Computed values

| Formula | Symmetry | Case | Functional | Result |
|---|---|---|---|---|
| Ni6AgIn4Bi | Imm2 | - | PBEsol | N(E) within ~0.4 eV of E_F 0.548 states/eV per atom |
| Ti3Ta2Ru4Co | P4mm | - | PBEsol | N(E) within ~0.4 eV of E_F 0.868 states/eV per atom |
| zirconium ruthenium phosphide (ZrRuP) | P31m | neutral vacant phosphorus site (next to 6 Ru and 3 Zr), 27-atom cell | r2SCAN | N(E) within ~0.4 eV of E_F 0.425 states/eV per atom |
| Ir3Co4 | R3m | - | r2SCAN | N(E) within ~0.4 eV of E_F 1.018 states/eV per atom; spin polarization near the Fermi level -39.01 %; maximum spin magnetic moment on a single atom 1.992 μB |